Computed values

InGaAl2P4(11-20) slab (space group R3m), 5.9 Å slab | HSE06+D3(BJ) | IP 5.97 eV
SnSeS(110) slab (space group Imma), 10.8 Å slab | GGA-PBE | IP 5.84 eV
Ge4S2SeTe (space group Pm), two-dimensional structure, 1-layer | GGA-PBE (remark: doubtful) | IP 4.13 eV
In2Ga2AlP5 (space group Imm2), (010) surface, 6.0 Å film | optB88-vdW | IP 5.27 eV
PbCdSTe (space group R3m), (11-20) surface, 8.5 Å film | HSE06@PBE | IP 5.69 eV
Ga4AlSb5(11-20) slab (space group R3m), 4.3 Å slab | GGA-PBEsol | IP 4.89 eV
zinc-blende SiGe(110) slab, d_slab = 5.9 Å, hydrogen termination | revPBE | IP 4.66 eV
BiSbSeTe2 (space group C2/m), two-dimensional structure, 2-layer | HSE06@PBE | IP 4.98 eV
Sb2AsS2(110) slab (space group C2/m), 3.7 Å slab | revPBE+D3(BJ) | IP 4.88 eV
Al8Te2Se3S3 (space group Cm), sheet, 2 layers | r²SCAN+D3(BJ) (remark: doubtful) | IP 5.44 eV
TlGaSSe, neutral S-on-Se antisite (S_Se) in a sheet, cell size N_atoms = 36 | HSE06@PBE (remark: doubtful) | IP 5.92 eV
InGaS2 (space group P-3m1), two-dimensional structure, 4-layer | PBE+D3(BJ) | IP 5.73 eV